First-principles data

HgC4N2H4Br2 in C2/m, no. 12, neutral C antisite on the N site (C_N), 26-atom cell; r²SCAN+D3(BJ); total spin moment m_s of the cell: 1 μ_B; largest local magnetic moment (spin contribution): 0.231 μ_B
Ga6 Ru1 Sr2 in P-3, no. 147, substitutional Cd impurity at the Ga site (Cd_Ga), 1 in 18; DFT-r2SCAN; lattice parameter a: 6.055 angstrom; c-axis lattice parameter: 5.844 angstrom; avg. dopant–NN distance (3 neighbors): 2.827 angstrom; relative change in volume per atom: 1.348 %
CaIr2B2 in Fddd, (010) surface, 9.2 Å film; DFT-r2SCAN; DOS within ~0.2 eV of E_F: 0.371 states/eV per atom
At1 Cl5 La2 in Pm, no. 6, neutral At self-interstitial (At_i), 32-atom cell; DFT-HSE06; calculated largest eigenvalue gap in the neighborhood of the Fermi level: 1.542 eV; calculated E_gap (HOMO-LUMO): 1.542 eV; total spin moment m_s of the cell: 1 μ_B; largest local magnetic moment (spin contribution): 0.512 μ_B